Simulation summary

MgPbO₂(100) (space group P4/nmm), 6.4 Å film
functional: PBEsol+D3(BJ)
E_vac − E_CBM: 3.31 eV

rock-salt ZrN (space group Fm-3m), (001) surface, 6.9 Å film
functional: RPBE
N(E) within ~0.2 eV of E_F: 0.314 states/eV per atom

alpha-PbO2-type GeO₂(010) (space group Pbcn), 8.1 Å film
functional: DFT-PBE
E_vac − E_CBM: 6.45 eV

zinc-blende GaBi (space group F4̄3m)
functional: DFT-PBEsol
N(E) within ~0.2 eV of E_F: 0.097 states/eV per atom